{"compound": "hexagonal Gd2O3", "space_group": "P-3m1", "system": "(11-20) surface, 5.6 Å film", "method": "DFT-PBEsol", "electron affinity (EA) [eV]": 1.8, "measured": "Gd2O3 (Ia-3): electron affinity = 2.5 eV"}
{"compound": "ZrV2SnSe8", "space_group": "C2", "system": "ultrathin sheet, 2-layer stack", "method": "rMS-RPBEl", "maximum local spin moment [μ_B]": 1.388}
{"compound": "Ti4InSiC2", "space_group": "P-6m2", "system": "Ge substituting for C, 1 in 8", "method": "PET-MAD-S 1.6 (machine-learned potential)", "substitution energy [eV]": 3.6}
{"compound": "MoRh2", "space_group": "Cmcm", "system": "neutral Mo vacancy, 36-atom cell, Rh-rich", "method": "DFT-PBEsol", "E_f [eV]": 2.9}